Q: What does r2SCAN-D4//ωB97X-D3(BJ) give for the gas-phase ligand exchange Ir(Me-amd)(CO)2 + SiH3N(CH3)2 → Ir(N(CH3)2)(CO)2 + SiH3N(C(CH3)(NCH3))(CH3) (Me-amd: N,N'-dimethylacetamidinate) (remark: not checked against measurements; a far lower saddle may exist)?
A: The TS enthalpy at 298 K relative to separated reactants (singlet pathway, step 1 of 2) is 23.6 kJ/mol.

Q: What does r2SCAN-D4//ωB97X-D3(BJ) give for RuHCl$_{3}$ + BH$_{3}$ → RuH$_{2}$Cl$_{2}$ + BH$_{2}$Cl (gas-phase ligand exchange) (remark: not checked against measurements; a ground state's spin is unsure; one step's saddle wasn't found in DFT)?
A: The relative enthalpy of the triplet transition state for step 2 of 2 at 298 K (separated reactants = 0) is -112.5 kJ/mol.

Task: estimate the r2SCAN-D4//ωB97X-D3(BJ) result for the gas-phase reaction SiHCl(NH$_{2}$)$_{2}$ + NH$_{3}$ → SiH(NH$_{2}$)$_{3}$ + HCl (remark: the same calculation in ωB97M-V missed its lab check on activation energies).
Answer: TS enthalpy at 298 K relative to separated reactants (singlet pathway, step 1 of 2) 15.6 kJ/mol

Task: estimate the PW6B95-D3(BJ)//ωB97X-D3(BJ) result for the gas-phase protolysis MoCp2Cl2 + N2H4 → Mo(NH2NH)CpCl2 + CpH (remark: the same calculation in ωB97M-V missed its lab check on activation energies; a far lower saddle may exist).
Answer: relative enthalpy of the triplet transition state for step 1 of 2 at 298 K (separated reactants = 0) 91.8 kJ/mol